Computed values

Compound  System  Theory  Remark  Activation energy from the adsorbed state [eV]  Apparent activation energy (TS relative to the separated reactants) [eV]  Ea,rev (from adsorbed products) [eV]  ΔE‡_overall, largest rise from any state to a subsequent one, desorption step included [eV]
silanol-terminated SiO2(101) in the α-cristobalite structure, αOH = 4.9 OH/nm² (single silanols only)  reaction O-WCl4* + NH3 → O-WCl3(NH2)* + HCl (co-reactant's ligand exchange; following O-H* + WCl5 → O-WCl4* + HCl; the grafted W is bonded to one O and one OH of the surface), 1.63 nm² surface cell  HSE06-D3(BJ)//r2SCAN+rVV10 with a ωB97M-V cluster correction  r2SCAN+rVV10 missed its lab check on barriers; a lower path may exist; the saddle may be that of another motion  1.57  -0.10  0.30  1.74